Q: What does r²SCAN with HSE06 band edges give for O on N's site in MgGa2GeN4 [I-42m] (in the growth that favours it most)?
A: The formation energy with Fermi level in mid gap is 1.30 eV.